Simulation summary

Calculations on Ag2MgGd [Fm-3m] with r²SCAN yield a small-sphere absorption in water over the 400–700 nm range of 33 μm²/μm³ and a small-sphere absorption in water over the 700–1350 nm range of 6.5 μm²/μm³.

With r2SCAN+rVV10, we obtain for C10H11BrO3 [Cc] a ΔE_f of -0.2 eV atom⁻¹.

With r2SCAN+rVV10 shifted to the HSE06 gap, we obtain for Tl2GeIBrCl2 [I4mm] a calculated absorption edge offset above E_g of 0.01 eV, a direct absorption edge (α = 10 μm⁻¹) of 2.90 eV, a coefficient of direct absorption for 589 nm light of 8.7 per μm and an ideal solar cell efficiency η (thickness L = 0.5 μm, direct absorption) of 23.7 %.

With r²SCAN, we obtain for Al2ZnSr2 [Immm] an electronic density of states at the Fermi level N(E_F) of 0.46 per eV per atom.

With r2SCAN+U, we obtain for Sn2Ni2SrO7 [I4/mmm] a Ni 3d orbital occupancy per atom of 8.2, a nickel 3d band centre (filled states only, valence band top at zero) of -2.59 eV, a Sn 5s orbital occupancy per atom of 0.6, a tin 5s band centre (filled states only, valence band top at zero) of -6.94 eV, a Sn 5p orbital occupancy per atom of 0.9 and a tin 5p band centre (filled states only, valence band top at zero) of -4.39 eV.

Calculations on V4SiC2As [P-6m2] with r²SCAN yield a ρλ along the worst axis of 12.4 ×10⁻¹⁶ Ω m².

With r2SCAN+rVV10, we obtain for CuK5Sb2 [R-3m] a V_zz(Cu) of -8.43 ×10²¹ V/m², an EFG asymmetry parameter η at the Cu site of 0.00, a Cu quadrupolar coupling constant C_Q (absolute value) of 44.9 MHz, a max. NQR freq. (Cu) of 22.4 MHz, a V_zz(Sb) of 0.77 ×10²¹ V/m² and an EFG asymmetry parameter η at the Sb site of 0.00.

With r²SCAN, we obtain for Cu2YGdO4 [P-3m1] a Bader partial charge averaged over Gd sites of 2.14 e, a Bader partial charge averaged over Y sites of 2.24 e, a Bader partial charge averaged over Cu sites of 0.54 e and a Bader partial charge averaged over O sites of -1.37 e.